First-principles data

Crystal & Symmetry & Case & Method & Remark & Result \\
\hline
Ru50W50 in the amorphous state & - & melt-quench model & PBEsol & a learned potential made the glass & shortest d(Ru–Ru) 2.41 Å; shortest Ru–W distance 2.36 Å; shortest d(W–W) 2.47 Å \\
Ru2Al3 & I4/mmm & antisite disorder, long-range order parameter 0.90, where 1 is ordered and 0 random, begun with parallel moments & PBEsol & relaxed without spin & minimum interatomic distance r_min for Ru-Ru pairs 2.56 Å; shortest Ru–Al distance 2.36 Å; minimum interatomic distance r_min for Al-Al pairs 2.58 Å \\